First-principles data

rev-vdW-DF2 predicts that SiFI2/Ti5Si3(0001) with mixed Si/Ti termination (remark: the program warned about an electronic state) has a shortest interfacial F–Ti bond, adsorbate F to surface Ti of 2.37 angstrom, a shortest interfacial Si–Ti bond, adsorbate Si to surface Ti of 2.59 angstrom, a shortest interfacial I–Ti bond, adsorbate I to surface Ti of 2.98 angstrom, a F–Si bond distance in the adsorbate of 1.68 angstrom and a Si–I bond distance in the adsorbate of 2.56 angstrom.